Calculated properties

ZrO2 + 3.12 at.% La + 3.12 at.% Ta (cation basis), orthorhombic Pbca, antipolar, zero external stress, random alloy modelled by one Zr30LaTaO64 SQS | r²SCAN+rVV10 | mean Bader charge of La 2.15 e | mean Bader charge of Zr 2.69 e | mean Bader charge of Ta 3.04 e | mean Bader charge of O -1.34 e
monoclinic P21/c Hf0.5Zr0.5O2 with 6.25% cation-site La doping and 1.56% of O sites vacant for charge compensation, zero external stress, random alloy modelled by one Hf15Zr15La2O63 SQS | r²SCAN+rVV10 | mean Bader charge of La 2.14 e | mean Bader charge of Hf 2.72 e | mean Bader charge of Zr 2.68 e | mean Bader charge of O -1.35 e